Calculations on an In atom (bonded to 5 O; to 6 O without the defect; 2.78 Å from the defect) at an O vacancy holding one H (charge -1; as H on metal; the missing O was bonded to 1 In, 2 Ga and 1 Zn; nearest metals Ga at 1.6 Å, Ga at 1.8 Å, Zn at 2.5 Å, In at 2.8 Å and Ga at 3.3 Å) in amorphous multicomponent oxide with In, Ga and Zn cations in a mole ratio of 2:3:1 with HSE06 on r2SCAN geometries (remark: such values missed their lab check, which had only other elements; a learned potential made the glass; metals trap two of the electrons, and in HSE06 such forms are almost never as stable as charge +1; the sign means little, as η is near 1) yield a ¹¹⁵In NMR quadrupolar coupling parameter C_Q of 298 MHz.
With PBEsol + Landauer transport, we obtain for Ru at the Σ3 (111)[1-10] symmetric tilt grain boundary (coherent twin) in fcc Ir (substituting for Ir, 1.3 solute atoms per nm²) (remark: the same calculation in r2SCAN missed its lab check on pure metals' clean boundaries; the solute hardly binds there; the solute's site lies off the boundary plane; may not be converged) a RA_doped − RA_clean of 0.0035 fΩ m², an AR of 0.100 fΩ m², a mean electron reflection probability of 16.1 % and a G/A (Landauer) of 1.607 ×10¹⁵ S/m².
Calculations on a C atom (bonded to N and 3 C; one of 2 alike) of intact adsorbed W(NtBu)2(NMe2)2 on bare Ru(0001) slab (coverage 0.63 × 10¹⁴ cm⁻²) with r2SCAN on r2SCAN+rVV10 geometries (remark: partly dissociated, with a bond stretched by over 18%; at best metastable, as a reacted form is lower) yield a Bader charge on C in the ground state of 0.38 e, a final-state partial charge on C from Bader analysis, including the charge of the core hole of -0.69 e, an adsorbate's uptake of Bader electrons in response to core ionisation (overstates the charge transfer) of 0.66 and a range of initial-state C 1s core-level shifts among like atoms (max − min) of 0.34 eV.
With HSE06, we obtain for B on Al's site next to Ca on Al's site in wurtzite AlN in P63mc (charge 0, spin 1/2, about Cs symmetry, nucleus: N with 4 Al at 1.87 to 1.89 Å, 2.9 Å from the atom with the most spin, mean of 2 alike) a ¹⁴N Fermi contact hyperfine constant of 3.69 MHz, an axial part b of the ¹⁴N hyperfine interaction (A∥ = a_iso + 2b) of 2.46 MHz, a ¹⁴N quadrupole coupling constant e²qQ/h of -0.26 MHz, an EFG asymmetry parameter η of 0.46, a spin density integrated over the atom's Voronoi cell of 0.042 electrons and a net s-electron spin within the atom's projector augmented-wave sphere of 0.002 electrons.
With PBEsol on r2SCAN+rVV10 geometries, we obtain for anatase TiO2 co-doped with 1 Sb on Ti and 1 N on O sites per 16 formula units (stress-free Pm cell, most stable ordering found, in the frame of the ideal anatase cell with a ≤ b) (remark: not checked against measurements) a ⟨Z*aa⟩ of O of -3.21 e, an average Born effective charge of O along the b axis of -3.13 e, a mean oxygen Born dynamical charge along c of -2.80 e, a ⟨Z*aa⟩ of N of -1.40 e, an average Born effective charge of N along the b axis of -4.48 e and a mean nitrogen Born dynamical charge along c of -3.47 e.
Calculations on Ti substituting for Si paired with F substituting for C (TiSi–FC) in 4H-SiC in P6_3mc (4H polytype, charge +1, on the C site with 4 Si at 1.88 to 1.90 Å and the Si site with 4 C at 1.88 to 1.89 Å, atom: F with 2 Si at 1.85 Å and 1 Ti at 2.14 Å, part of the defect) with r2SCAN yield a ground-state Bader charge of F of -0.97 e.
Calculations on Hg at a substitutional site (HgC) in C in Fd-3m (charge 0, spin 1, about C2v symmetry, nucleus: C with 4 C at 1.52 to 1.55 Å, 2.28 Å from the atom with the most spin, mean of 6 alike) with PBEsol on HSE06 geometries yield a ¹³C Fermi contact term a of 14.9 MHz, a dipolar ¹³C hyperfine coupling constant T (A∥ = a_iso + 2T) of 2.20 MHz and a spin density integrated over the atom's Voronoi cell of 0.034 electrons.
With rev-vdW-DF2, we obtain for the band of the symmetric Si-H stretch of SiH3 bonded to Si (one mode per cell) at the reacting site after the step Si2H6(g) → Si2H5* + H* (at the two atoms of one dimer (bare Si and bare Ge)) on Si(001)-(2×1) surface terminated with hydrogen except at the reaction site (simulation cell of 2.4 nm²) (remark: not checked against measurements; the product may have lower forms) an IR band intensity per simulation cell (electric field along the surface normal) of 0.2 km/mol.
Calculations on the band of the Al-O stretch of O bonded to three Al and Hf (mixed with the Hf-O stretch of O bonded to Al and Hf; symmetric Hf-O stretch of O bonded to three Al and Hf; one mode per cell) at the reacting site after the step HfCl3* → HfCl2* + Cl* (earlier: HfCl4 dissociates at its bond to Cl) on (0001)-oriented α-Al2O3 with a bare surface (simulation cell of 1.4 nm²) with PBEsol (remark: not checked against measurements; other bonds also changed, which the equation doesn't show; the product may have lower forms; rough, from few k-points) yield an absolute IR intensity A per cell (E ∥ surface, both directions summed) of 34 km/mol.
With PBEsol, we obtain for an SnS-type monolayer of SnSiTe2 (Si and Te above, Sn and Te below) (in a form with the polar displacement turned along the zigzag axis, on the polar form's lattice) (remark: not checked against measurements) a ΔE vs. the polar structure of 40.44 meV per 4-atom cell.
Calculations on surface Si3H8 splitting into SiH3SiH2 and SiH3, all adsorbed, on Co/Si-terminated CoSi(100) precovered with 8.5 Cl per nm² (A = 1.17 nm²) with RPBE//rev-vdW-DF2 (remark: the surface itself rearranges; no saddle, and the path may rise further; the top lies below the separated reactants or products) yield an energy of the highest point on the proposed path relative to the gas-phase reactant of 3.05 eV.
With DD-PBE0 on HSE06 geometries, we obtain for Au on Mg's site in MgO in Fm-3m (charge +2, spin 1/2, about D4h symmetry, nucleus: O with 5 Mg at 2.08 to 2.13 Å and 1 Au at 2.21 Å, 2.21 Å from the atom with the most spin, mean of 2 alike) an isotropic hyperfine parameter a for ¹⁷O of -81.4 MHz, a ¹⁷O dipolar hyperfine coupling T (A∥ = a_iso + 2T) of -41.0 MHz, a ¹⁷O NQCC of -5.29 MHz and a spin density integrated over the atom's Voronoi cell of 0.238 electrons.
With harmonic transition-state theory on rev-vdW-DF2, we obtain for the reaction HfH(NH2)CpCl2* → Hf(NH2)CpCl2* + H* on Hf/N-terminated HfN(100) (remark: this method missed its lab check on barriers) a log10 kf(200 °C) in s⁻¹ of 3.5, a log10 kf(300 °C) in s⁻¹ of 5.2, a log10 kf(400 °C) in s⁻¹ of 6.3 and a log10(k_rev/s⁻¹) at 300 °C, per site at unit coverages of 7.5.
With HSE06 ΔSCF, we obtain for a Hf atom (bonded to 6 O at 2.05 to 2.27 Å and 1 F at 2.12 Å; bonded to the added F; 1.5 Å into the amorphous HfO2 from the interface) at an O vacancy with added F (charge +1; 0.1 Å into the amorphous Al2O3 from the interface) in a stack of amorphous Al2O3 with an amorphous HfO2 overlayer (remark: atoms' shifts narrowly missed their lab check; one small model of the interface; includes a wider rearrangement of the stack; atoms move off their sites; the frozen core made Hf's shifts 21% too large in test molecules) a Hf 4f binding energy shift relative to the average inside the defect-free amorphous HfO2 of 0.53 eV.
Calculations on vacancy-mediated migration of Ru in ScAl in Pm-3m (from substitutional Ru on the Sc sublattice plus an Sc vacancy, the most stable pair having Ru on an Al site) with optB86b-vdW on r2SCAN geometries (remark: not checked against measurements; the whole cell distorts, so it may depend on the cell's size; an upper bound; activation energies built on it missed their lab check) yield a barrier to long-range 3D migration of 1.48 eV and a maximum saddle-point energy of the dopant-moving jumps, with the lowest dopant–vacancy pair as zero of 1.29 eV.
Calculations on S substituting for O paired with Al substituting for Hf (SO–AlHf) in monoclinic HfO2 (charge 0, spin 1/2, on the O site with 3 Hf at a mean 2.08 Å, about C1 symmetry, nucleus: S with 1 Al at 2.25 Å, 1 O at 2.28 Å and 3 Hf at 2.56 to 3.02 Å, part of the defect and with the most spin) with r2SCAN on HSE06 geometries (remark: this charge is never the stable one; the isotropic part lacks core polarization) yield an A_iso(³³S) of 71.4 MHz and a ³³S anisotropic hf interaction constant b (A_parallel = a_iso + 2b) of 46.5 MHz.
Calculations on Ga on Hf's site near the interface of amorphous HfO2 on amorphous InGa3Zn2O8 (1.7 Å into the amorphous HfO2 from interface 1, at a site bonded to 5 O) with TASK (remark: one site in one model; one charge is only metastable; the glass itself may hold the carrier; the same calculation in HSE06 missed its lab check) yield an ε(0/-1) − E_VBM, a-InGa3Zn2O8 of 0.32 eV.
Calculations on V at the Mo(001)/TiN(001) coincidence interface (1 solute per 0.79 nm², 8:9 surface unit cell match, twist angle 45°, TiN strain -0.7% and -0.7%) with r2SCAN (remark: not checked against measurements; an idealized interface, with no sites tried inside the TiN) yield a surface segregation energy, substitutional solute in bulk Mo to the Mo fracture surface, negative if bound of -0.06 eV.
With HSE06 on r2SCAN geometries, we obtain for an O atom (bonded to 1 In and 2 Zn; 3.09 Å from the defect) at an O vacancy holding one H (charge -1; as H on metal; the missing O was bonded to 1 In, 1 Ga and 2 Zn; nearest metals In at 2.0 Å, Zn at 2.0 Å, Zn at 2.1 Å, Ga at 2.2 Å and Zn at 3.4 Å) in amorphous multicomponent oxide with In, Ga and Zn cations in a mole ratio of 1:1:2 (remark: such values missed their lab check; a learned potential made the glass; metals trap two of the electrons, and in HSE06 such forms are almost never as stable as charge +1) an electric quadrupole coupling constant C_Q of the O-17 nucleus of 3.82 MHz.
With HSE06, we obtain for Cr substituting for La (CrLa) in hexagonal La2O3 (charge -2, spin 5/2, about C1 symmetry, nucleus: Cr with 2 O at 2.03 Å, part of the defect and with the most spin) (remark: transition-metal guests' couplings missed their lab check; this charge is never the stable one; the ground state is unsure; the orbital term is left out, and may be large) an A_iso(⁵³Cr) of -19.1 MHz and a ⁵³Cr dipolar hyperfine coupling A_dip (A∥ = A_iso + 2A_dip) of -0.89 MHz.
Calculations on C on O's site near the interface of amorphous Al2O3 on β-Ga2O3(-201) (0.8 Å on the β-Ga2O3 side of interface 1) with TASK (remark: one site in one model; one charge is only metastable; the same calculation in HSE06 missed its lab check) yield a (-1/-2) charge-state transition level above the valence-band edge of β-Ga2O3 of 4.61 eV.
With r2SCAN ΔSCF on HSE06 geometries, we obtain for a Si atom (bonded to 2 O at 1.62 to 1.63 Å, 1 N at 1.73 Å and 1 Si at 2.38 Å; 1.4 Å from the defect's centre; 0.5 Å into the amorphous SiO2 from the interface) at an O vacancy (charge 0; 0.4 Å into the amorphous SiO2 from the interface) in a stack of SiO2/Si3N4 interface (remark: atoms' shifts narrowly missed their lab check; one small model of the interface; the frozen core made Si's shifts 12% too large in test molecules) a ΔBE (Si 2p, same atom, with defect minus without) of -0.58 eV.
With PBEsol, we obtain for the band of the Si-O stretch of O bonded to Hf and Si (mixed with the motion of the slab's own bonds; the lower in wavenumber of 2 such; one mode per cell) at the reacting site before the step O-H* + (O)2Hf(C5H5)(NMe2)* → (O)3Hf(C5H5)* + HNMe2 (earlier: HfCp(NMe2)3 binds at O-H and loses NMe2 as HNMe2, then the grafted group loses NMe2 as HNMe2 to another O-H) on a-SiO2 surface at a coverage of 4.1 OH/nm² (simulation cell of 1.5 nm²) (remark: not checked against measurements; one small patch, and a learned potential made the glass) an IR band intensity per simulation cell (electric field along the surface normal) of 1.3 km/mol.
With r2SCAN, we obtain for an O atom (bonded to 3 Ga; 2.28 Å from the defect) at an O vacancy holding two H (charge +2; as one H on metal and a hydroxyl; the missing O was bonded to 1 In, 1 Ga and 1 Zn; nearest metals Ga at 2.1 Å, Zn at 2.2 Å, In at 2.7 Å, Ga at 2.8 Å and Zn at 3.1 Å) in amorphous multicomponent oxide with In, Ga and Zn cations in a mole ratio of 1:4:1 (remark: not checked against measurements; a learned potential made the glass; without the cell's charged background, about 0.2 eV higher per unit of positive charge; with the core hole its sign may differ) an O 1s XPS binding energy shift (initial-state approximation) referenced to the mean of all O sites in the defect-free film of 0.57 eV and an O 1s binding energy shift in the initial-state approximation, relative to the same atom without the defect of 0.19 eV.
Calculations on a Cl atom (bonded to 2 Zn of the surface) of reacted SiMe3Cl (split into C3H9Si (on F) and Cl (on Zn)) on fluorinated wurtzite ZnO(10-10) with 11.9 F per nm² (coverage 0.75 × 10¹⁴ cm⁻²) with r2SCAN ΔSCF on r2SCAN+rVV10 geometries (remark: not checked against measurements; the surface is metastable, as it has a lower form; other products may be lower) yield a Cl 2p3/2 XPS chemical shift from Cl bound to Si in gas-phase chlorotrimethylsilane (TMSCl) of -0.17 eV, an initial-state part of the Cl 2p3/2 shift (relative to Cl bonded to Si in gaseous SiMe3Cl) of 1.32 eV and a final-state (screening) part of the Cl 2p3/2 shift (relative to Cl bonded to Si in gaseous SiMe3Cl) of -1.49 eV.
With rev-vdW-DF2, we obtain for CH3O adsorbed on Rh(100) (remark: this method missed its lab check) a formation energy relative to CH4(g), H2O(g) and H2(g) of 0.66 eV.
With RPBE//r2SCAN+rVV10, we obtain for reconstructed hydroxylated tetragonal SrTiO3(001) with SrO termination, μ2-OH bridging two Sr plus lattice OH, after substitution of 5.0 OH/nm² by Cl (cell area 1.21 nm²) (remark: a rebuilt layer, which a real surface needn't reach) a vacuum-level shift ΔE_vac from the unmodified surface, with the slab-interior potential as reference of 1.70 eV.
Calculations on a shorted capacitor of tetragonal (P4mm) PbZr0.5Ti0.5O3 (001) between TiN(001) electrodes (17 cation planes thick, ending in PbO, ordered alloy, rock-salt TiN strained to fit the film, abrupt single-domain model, at the interface that the polarization points away from) with r2SCAN+rVV10 (remark: not checked against measurements; the electrode is strained by up to 5.5%) yield an areal density of O(film)–Ti(electrode) contacts of 6.3 per nm², a d_min(O_film–Ti_electrode) of 1.76 angstrom, a mean interfacial bond length between film O and electrode Ti of 1.78 angstrom, an areal density of Pb(film)–Ti(electrode) contacts of 18.9 per nm², a d_min(Pb_film–Ti_electrode) of 3.15 angstrom and a mean interfacial bond length between film Pb and electrode Ti of 3.50 angstrom.
With harmonic transition-state theory on RPBE//rev-vdW-DF2, we obtain for H2O* dissociation to OH* and H* on the Mo(321) surface at a Cp precoverage of 2.4 nm⁻² (A = 1.67 nm²) (remark: the layer has a lower arrangement that the search missed; any barrier to entering the layer is left out) a base-10 logarithm of the reaction probability per incident gas molecule at 300 °C, if not blocked by the layer of -5.1.
With r2SCAN ΔSCF, we obtain for the metal atom (of those within 4 Å) whose 1s level changes most at an O vacancy (charge +2) in amorphous In-Ga-Zn oxide (In:Ga:Zn = 3:1:1) (remark: not checked against measurements; a learned potential made the glass; some sites aren't minima in HSE06; some sites include a lasting rearrangement of the glass) a 1σ spread of the In 3d core-level binding-energy shift over 23 sites where that atom is In of 0.28 eV.
With LDA on r2SCAN+rVV10 geometries, we obtain for a slab model of the orthorhombic Pca21 HfO2 (111) surface (free-standing, 6 cation layers) (polar c axis, 1×2 cell, 2 OH⁻ on the P+ face and 2 H⁺ on the P− face, 2 Y_Hf + 1 V_O per 90 Å² cell, Y in the outermost cation layer of the P− face) (remark: not checked against measurements; sensitive to the arrangement of H) a doping-induced shift of the vacuum level at the positive polar face relative to that at the negative polar face of 0.45 eV.
Calculations on the aqueous reaction Si(NH2)2(OH)-NHSiH3 + F⁻ (Si–N cleavage, SiN_x cluster model) (associative attack at 1 molar etchant, with 4 more water molecules included explicitly) with B3LYP-D4/C-PCM (remark: this method missed its lab check; ωB97M-V's Si-N barriers are far below those from measured etch rates) yield a Gibbs free energy rise ΔG (25 °C, between the two barrier-defining points of ωB97M-V) of 75.5 kJ mol⁻¹.